DFT results

[r2SCAN] Rb2NaAlO3 [#12]: volume = 17 Å³/atom
[r²SCAN+rVV10] La6Si2AsI3 [#12]: mean interband ε2 from 800 to 2500 nm = 8.0